DFT results

Ti3Co5Al2 [P4/mmm], +2.4% biaxial strain in the (001) plane, other dimensions held; r²SCAN; DOS near E_F (about ±0.2 eV) 0.360 states/eV per atom; electron spin polarization in an energy window around E_F 81.20 %; maximum atom-resolved spin moment 1.373 μB
TiMoMn4 [No. 216]; optB88-vdW; DOS near E_F (about ±0.2 eV) 1.616 states/eV per atom
La3Cu2Sn4 [C2/m], on the lattice of La3Au2Sn4; HSEsol+SOC; DOS near E_F (about ±0.2 eV) 0.312 states/eV per atom
Nb2V2B3 [No. 12], keeping the Nb2V2C3 lattice; HSE; DOS near E_F (about ±0.2 eV) 0.275 states/eV per atom
V2MoSi2 [No. 127], keeping the Ta2MoSi2 lattice; GGA-PBEsol; DOS near E_F (about ±0.2 eV) 0.949 states/eV per atom; Voigt–Reuss–Hill shear modulus 80.88 GPa; VRH-averaged elastic modulus E 198.2 GPa; elastic stiffness constant C11 267.9 GPa; elastic stiffness constant C12 102.9 GPa; elastic stiffness constant C13 62.31 GPa
Nb4W2Ta3 [No. 164]; GGA-PBEsol (remark: doubtful); DOS near E_F (about ±0.2 eV) 0.982 states/eV per atom
ordered YAs0.5Sb0.5 [No. 166]; r²SCAN; DOS near E_F (about ±0.2 eV) 0.111 states/eV per atom
Ca2Rh3Zn [No. 166], [0001] axis strained uniaxially by +2%; GGA-PBEsol; DOS near E_F (about ±0.2 eV) 0.964 states/eV per atom; energy difference ΔE with respect to the unstrained lattice 3.462 meV per atom; uniaxial stress σ (positive in tension) 3.135 GPa
Sc4AsS4 [C2/m]; r2SCAN+D3(BJ)-ATM; DOS near E_F (about ±0.2 eV) 0.253 states/eV per atom
BaPtHgGa2 [I-4m2]; r²SCAN; DOS near E_F (about ±0.2 eV) 0.501 states/eV per atom
Si5C3 [No. 115]; HSE (remark: doubtful: the k-mesh, or the interpolation on it, may be too coarse); DOS near E_F (about ±0.2 eV) 0.057 states/eV per atom
UFe2Ge2 [No. 139], [001] axis strained uniaxially by +1%; TM; DOS near E_F (about ±0.2 eV) 0.857 states/eV per atom; maximum atom-resolved spin moment 0.000 μB
γ-MoC [P-6m2], -2% uniaxial strain along [1-100]; r²SCAN; DOS near E_F (about ±0.2 eV) 0.194 states/eV per atom; mean Fermi speed 5.805 10⁵ m/s; energy difference ΔE with respect to the unstrained lattice 7.744 meV per atom; uniaxial stress σ (positive in tension) -12.04 GPa
tungsten mononitride [No. 186]; GGA-PBEsol; DOS near E_F (about ±0.2 eV) 0.688 states/eV per atom; mean Fermi speed 3.980 10⁵ m/s; Voigt–Reuss–Hill shear modulus 76.11 GPa; VRH-averaged elastic modulus E 211.6 GPa; total energy with respect to the Pnma structure 186.6 meV per atom; Hill-averaged Poisson ratio 0.390; vs expt.: WN (phase not stated): Young's modulus 390 GPa (single crystal)
Co4Pd3Ni3 [No. 156], [11-20] axis strained uniaxially by +2%; BEEF-vdW; DOS near E_F (about ±0.2 eV) 1.164 states/eV per atom; electron spin polarization in an energy window around E_F -71.90 %; maximum atom-resolved spin moment 1.854 μB
ordered RuGe0.4Si0.6 [No. 10], keeping the Co5Ge2Si3 lattice; GGA-PBEsol; DOS near E_F (about ±0.2 eV) 0.222 states/eV per atom
Pb2CaNSb [P4/mmm]; r²SCAN; DOS near E_F (about ±0.2 eV) 0.344 states/eV per atom
Zn3MgO [No. 221]; GGA-PBEsol; DOS near E_F (about ±0.2 eV) 0.342 states/eV per atom; elastic stiffness constant C11 74.56 GPa; elastic stiffness constant C12 81.61 GPa; elastic stiffness constant C44 22.38 GPa
Zr2FeSi2 [No. 12], -1.5% strain along the [001] axis, no transverse cell relaxation; LDA; DOS near E_F (about ±0.2 eV) 0.550 states/eV per atom
Rb2CuTlF6 [No. 225]; r²SCAN; DOS near E_F (about ±0.2 eV) 0.341 states/eV per atom; electron spin polarization in an energy window around E_F -63.98 %; maximum atom-resolved spin moment 0.547 μB
Fe7Ga [No. 139]; HSE; DOS near E_F (about ±0.2 eV) 0.382 states/eV per atom; electron spin polarization in an energy window around E_F -40.26 %; maximum atom-resolved spin moment 3.103 μB
NiIr5 [No. 65], +2% (001) biaxial strain; r²SCAN; DOS near E_F (about ±0.2 eV) 1.228 states/eV per atom; energy difference ΔE with respect to the unstrained lattice 16.54 meV per atom; average of the two in-plane principal stresses (tension taken as positive) 9.358 GPa
Hf3NbCN2 [No. 44]; GGA-PBEsol; DOS near E_F (about ±0.2 eV) 0.440 states/eV per atom
MgScAl6 [No. 123], +1% (001) biaxial strain; revTPSS; DOS near E_F (about ±0.2 eV) 0.426 states/eV per atom; average of the two in-plane principal stresses (tension taken as positive) 1.667 GPa
La2TiZnTa2O2 [No. 115]; PBEsol+U; DOS near E_F (about ±0.2 eV) 1.373 states/eV per atom
Pd3CoPtNi5 [No. 6], (001) biaxial strain, ε_∥ = +3%, ε_⊥ = 0; BEEF-vdW; DOS near E_F (about ±0.2 eV) 1.447 states/eV per atom; electron spin polarization in an energy window around E_F -74.89 %; maximum atom-resolved spin moment 1.937 μB
TaMnPd6 [P4/mmm], at 10 GPa; OFR2; DOS near E_F (about ±0.2 eV) 0.315 states/eV per atom; electron spin polarization in an energy window around E_F 25.56 %; maximum atom-resolved spin moment 4.009 μB
Mo2Ru5 [No. 166]; r2SCAN+SOC; DOS near E_F (about ±0.2 eV) 1.114 states/eV per atom
LaTaSbO6 [No. 149]; vdW-DF-cx; DOS near E_F (about ±0.2 eV) 0.485 states/eV per atom
CuSb2Se6 [No. 12]; r2SCAN+rVV10; DOS near E_F (about ±0.2 eV) 0.495 states/eV per atom
Al4N2AsSb [No. 25]; HSE; DOS near E_F (about ±0.2 eV) 0.136 states/eV per atom
LaPd4Al3 [No. 166]; GGA-PBEsol; DOS near E_F (about ±0.2 eV) 0.507 states/eV per atom